Simulation summary

r2SCAN+U run on CoLi2F4 (C2/m) finished: hole mass (along b) = 4.4 m_e
r2SCAN+U run on monoclinic LiV2P3O12 finished: hole mass (along b) = 24 m_e, hole mass (at 13° from [10−1]) = 27 m_e
DFT (r2SCAN) run on VLi4N3 (Ibca) finished: hole mass (along b) = 2.4 m_e, hole mass (along c) = 3.0 m_e, hole mass (along a) = 3.1 m_e
r2SCAN+rVV10 run on Np3BiRb4S8 (R-3m) finished: hole mass (in the ab plane) = 1.1 m_e, hole mass (along c) = 22 m_e
r2SCAN+rVV10 run on CeKCsS3 (C2/c) finished: hole mass (at 5° from c) = 1.3 m_e, hole mass (at 5° from the normal to the bc plane) = 3.8 m_e, hole mass (along b) = 8.7 m_e
DFT (r2SCAN) run on Ga2CaSb2O7 (R32) finished: hole mass (in the ab plane) = 3.2 m_e, hole mass (along c) = 1.9 m_e
DFT (r2SCAN) run on AlInMg2F8 (C2/m) finished: hole mass (at 13° from [10−1]) = 1.4 m_e, hole mass (along b) = 2.0 m_e, hole mass (at 7° from [101]) = 3.0 m_e
r2SCAN+rVV10 run on V2MoO8 (Cmm2) finished: hole mass (along c) = 1.0 m_e, hole mass (along a) = 2.4 m_e, hole mass (along b) = 47 m_e
r2SCAN+U+rVV10 run on VPu2Cl8 (C2/m) finished: hole mass (along b) = 2.9 m_e
DFT (r2SCAN) run on RuAc2LiO6 (C2/m) finished: hole mass (at 4° from the normal to the bc plane) = 2.7 m_e, hole mass (along b) = 5.3 m_e, hole mass (at 4° from c) = 5.3 m_e
r2SCAN+rVV10 run on Ta3SeCl7 (P3m1) finished: hole mass (in the ab plane) = 7.6 m_e, hole mass (along c) = 10 m_e
DFT (r2SCAN) run on SrRa4H10 (R-3m) finished: hole mass (in the ab plane) = 0.69 m_e, hole mass (along c) = 5.4 m_e
r2SCAN+rVV10 run on TiTeO3F2 (P21/m) finished: hole mass (at 3° from a) = 2.6 m_e, hole mass (along b) = 3.9 m_e, hole mass (at 3° from the normal to the ab plane) = 13 m_e
r2SCAN+U+rVV10 run on VNa3K3Br8 (R-3m) finished: hole mass (in the ab plane) = 27 m_e, hole mass (along c) = 27 m_e
DFT (r2SCAN) run on Ac2O5C (Cmcm) finished: hole mass (along b) = 1.3 m_e, hole mass (along a) = 1.5 m_e, hole mass (along c) = 5.5 m_e
r2SCAN+U run on Co2Ac3NaO9 (P321) finished: hole mass (in the ab plane) = 2.6 m_e, hole mass (along c) = 9.6 m_e
DFT (r2SCAN) run on In5La9S21 (R3) finished: hole mass (in the ab plane) = 2.6 m_e, hole mass (along c) = 0.52 m_e
DFT (r2SCAN) run on barium sulfhydrate (Pnma) finished: hole mass (along b) = 2.5 m_e, hole mass (along c) = 3.8 m_e, hole mass (along a) = 4.2 m_e
DFT (r2SCAN) run on HoPmNa2S4 (P2/m) finished: hole mass (along a) = 1.0 m_e, hole mass (along b) = 1.0 m_e, hole mass (normal to the ab plane) = 1.7 m_e
DFT (r2SCAN) run on BaSc2O(BO3)2 (R32) finished: hole mass (in the ab plane) = 2.4 m_e, hole mass (along c) = 39 m_e
r2SCAN+rVV10 run on C15H20Cl2N2Ru (P-1) finished: hole mass (at 13° from [11−1]) = 19 m_e, hole mass (at 22° from the normal to the bc plane) = 32 m_e
r2SCAN+rVV10 run on PmAgNa2Br6 (R3) finished: hole mass (in the ab plane) = 4.4 m_e, hole mass (along c) = 3.2 m_e
r2SCAN+U run on GaMnTlF6 (P312) finished: hole mass (in the ab plane) = 8.9 m_e, hole mass (along c) = 8.7 m_e
r2SCAN+rVV10 run on Tl2ZnSnSe4 (I-42m) finished: hole mass (in the ab plane) = 0.38 m_e, hole mass (along c) = 3.0 m_e
r2SCAN+rVV10 run on RhKHCl6 (P1) finished: hole mass (at 14° from a) = 3.9 m_e, hole mass (at 11° from b) = 6.8 m_e, hole mass (at 2° from the normal to the ab plane) = 30 m_e
DFT (r2SCAN) run on cesium pentatitanate (C2/m) finished: hole mass (along b) = 12 m_e, hole mass (along c) = 41 m_e
r2SCAN+rVV10 run on Na2Bi2US6 (C2/m) finished: hole mass (at 3° from a) = 4.5 m_e, hole mass (at 3° from the normal to the ab plane) = 15 m_e
r2SCAN+rVV10 run on C20H22CdN8O6 (P-1) finished: hole mass (at 14° from [110]) = 4.2 m_e, hole mass (at 24° from [1−1−1]) = 9.8 m_e, hole mass (at 13° from [1−11]) = 30 m_e
DFT (r2SCAN) run on PrOF (R-3m) finished: hole mass (in the ab plane) = 1.8 m_e
DFT (r2SCAN) run on ZnCu2O4 (Pbcm) finished: hole mass (along a) = 1.3 m_e, hole mass (along c) = 6.0 m_e, hole mass (along b) = 6.9 m_e
r2SCAN+rVV10 run on C14H10Br2CuN4 (P21/c) finished: hole mass (at 19° from the normal to the bc plane) = 7.0 m_e, hole mass (along b) = 13 m_e, hole mass (at 19° from c) = 16 m_e
r2SCAN+rVV10 run on Na3VO2(HIO6)·5H2O (P-1) finished: hole mass (at 14° from [11−1]) = 23 m_e